Rb2NdP5O15 in Cc by r²SCAN → shear elastic modulus 29 GPa, elastic modulus (E) 74 GPa
rhombohedral InGaF6 in R-3, no. 148 by r2SCAN+U → ρ_calc 4.77 g/cm³, energy above the convex hull of competing phases -6 meV per atom
trigonal Ti6Ga2N in P-3m1, no. 164 by r²SCAN → maximum local magnetic moment 0.22 Bohr magnetons, net magnetization 0.00 T, magnitude of the spin polarisation P at the Fermi energy 0.00 %, energy change from FM to the most stable non-FM ordering -4 meV per magnetic atom
TbScTe in P4/nmm, (101) surface by GGA-PBEsol → γ_surf 1.07 J/m²